Calculated properties

With PET-MAD-S 1.6 (machine-learned potential), we obtain for the (100) surface of chalcostibite CuS2Sb (12.0 Å slab) a surface energy γ of 0.46 J m-2.
Calculations on Ta5Ge3 [Fmmm] with r²SCAN yield a length of lattice vector a of 9.377 angstrom, a unit-cell edge length b of 9.377 angstrom and a lattice constant c of 12.03 angstrom.
With PET-OMat-S (machine-learned potential), we obtain for arsenic at the phosphorus position (AsP) in F6LiP [R-3] (1 in every 4, with +3% equibiaxial strain parallel to (0001) in the ordered crystal's frame) a substitution energy E_sub of 2.82 eV.
Calculations on ordered K2.5Na0.5SbO4 [P2] with MACE-MPA-0+D3(BJ) (machine-learned potential) yield a V/N of 16.1 Å³ per atom.
Calculations on the (100) surface of ordered Sn0.5Si0.5O2 [Pmn21] (8.9 Å slab) with HSE06@PBE yield a computed smallest direct gap of 2.234 eV.
With DFT-LDA, we obtain for the (001) surface of MoSi6W2 [C222] (6.6 Å slab) (remark: doubtful: it includes the strain energy of another functional's geometry) a surface energy γ of 2.42 J m-2.
Calculations on the (11-20) surface of ordered Ga0.5Al0.5P [R3m] (7.8 Å slab) with GGA-PBE yield a mean nearest-neighbor separation of 2.352 angstrom, a height difference between the highest and lowest nuclei in the film of 6.258 angstrom and a shortest nearest-neighbor distance of 2.340 angstrom.
Calculations on the (11-20) surface of HgZnSeTe [P3m1] (6.5 Å film) with SCAN (remark: doubtful: it includes the strain energy of another functional's geometry) yield a surface energy γ of 0.22 J m-2.
With r²SCAN, we obtain for the (100) surface of Pd2InSb [Pmn21] (5.9 Å film) a DOS near EF (about ±0.2 eV) of 0.528 states/eV per atom.
With HSE03, we obtain for a sheet of Sb2Se3 [Pnma] (1 layer) a computed smallest direct gap of 1.226 eV. Experiment gives bulk Sb2Se3 (orthorhombic, Pnma) a smallest direct gap of 1.17 eV (298 K).
Calculations on Ba2SnO4 [I4/mmm] with GGA-PBE yield a computed Eg of 2.42 eV.
With PET-MAD-S 1.6 (machine-learned potential), we obtain for ordered In0.6Ga0.4P0.6As0.4 [Imm2] a heat of formation of -0.39 eV atom⁻¹.